DFT results

* thermal ALD recipe for IrSi on silicon-terminated IrSi(011) (axis convention b < a < c) with Ir(acetylacetonate)(CO)2 dosed before SiH3CH3, doses: 10 Pa for 2 s then 100 Pa for 10 s, with 5 s purges, acac: acetylacetonate: a mean-field microkinetic model on optB88-vdW//rev-vdW-DF2 (worse than guessing on published processes) (remark: this model missed its lab check; growth from the precursor alone may be false; the precursor already loosens a ligand as it lands; the model has no sink for the precursor's carbon, so any that stays limits growth; saturation is unsure, as dense layers rebuild the surface; unlimited, CVD-like growth from an endless supply of gas, off the film's composition, with solid SiO2 favoured; the amount may depend on the film's assumed reach) net areal density of Ir atoms added per cycle at 400 °C 32 atoms/nm², net areal density of Si atoms added per cycle at 400 °C 52 atoms/nm²
* iridium thermal ALD on an Ir(111) substrate with [Ir(Cp)(cod)] as precursor and CH3CH2I and H2 as first and second co-reactants, doses: 10 Pa for 2 s then 100 Pa for 10 s then 100 Pa for 10 s, with 5 s purges, cod: 1,5-cyclooctadiene: a mean-field microkinetic model on optB88-vdW//rev-vdW-DF2 (worse than guessing on published processes) (remark: this model missed its lab check; the model has no sink for the precursor's carbon, so any that stays limits growth; self-limited growth, with solid C favoured) net areal density of Ir atoms added per cycle at 300 °C 0.31 atoms/nm², net areal density of Ir atoms added per cycle at 400 °C 1.3 atoms/nm²